Simulation summary

* CuAlO2 (P3m1): MACE-MPA-0 (machine-learned potential) arithmetic mean of the Voigt and Reuss shear moduli 35.54 GPa, VRH-averaged elastic modulus E 94.31 GPa, C11 191.5 GPa, C12 94.31 GPa, C13 52.91 GPa, C33 99.54 GPa
* tetragonal ZrO2, +3.6% biaxial strain in the (001) plane, other dimensions held: optB88-vdW lowest optical-branch frequency at the BZ center (negative for an imaginary mode) -73.79 1/cm